Simulation summary

HSE06 on r2SCAN geometries run on amorphous-phase InGaZnO4, O atom (neighbours Ga at 1.81 Å (which has 4 O), Ga at 1.81 Å (4 O), In at 2.46 Å (5 O); 2.62 Å from the defect) at interstitial H (charge -1; as H on metal; nearest metals In at 1.9 Å, In at 2.0 Å, Ga at 3.2 Å, Ga at 3.3 Å and Ga at 3.4 Å) (remark: such values missed their lab check; a learned potential made the glass; usually not the lowest form at this charge; includes a lasting rearrangement of the glass) finished: quadrupole coupling C_Q of ¹⁷O = 5.40 MHz, field-gradient asymmetry η = 0.09